Calculated properties

Q: What does vdW-DF3-opt2 give for monoclinic SrBi₂O₄ in C2/m, #12 (+1.5% biaxial strain in the (100) plane)?
A: The computed energy gap is 2.59 eV.

Q: What does HSE06 give for tetragonal MgCd₄Te₅ in I-4m2, #119?
A: The computed energy gap is 1.82 eV.

Q: What does DD-RSH-CAM give for Ba2BiSbO6 in R-3?
A: The computed energy gap is 3.66 eV.

Q: What does HISS give for tetragonal Sr₂EuAl in P4mm, #99?
A: The computed energy gap is 0.00 eV.

Task: estimate the HSE06 result for monoclinic Sn₂CSi in C2, #5.
Answer: computed energy gap 0.00 eV

Task: estimate the LDA+SOC result for tetragonal Ta₂TiMo₃ in P4/mmm, #123.
Answer: computed energy gap 0.00 eV

Task: estimate the B3LYP result for stannite Cu₂ZnSiTe₄ (-1.5% uniaxial strain along [110]) (remark: doubtful: the k-points may have missed a band edge, or a crossing of bands).
Answer: computed energy gap 1.25 eV
In the lab, unstrained Cu2ZnSiTe4 (tetragonal, I-42m) shows a band gap of 1.47 eV.

Task: estimate the sX-LDA result for trigonal Si₂Te₃ in P-31m, #162.
Answer: computed energy gap 0.00 eV
Experimentally, Si2Te3 (hexagonal, P-31c) has a band gap of 1.89 eV.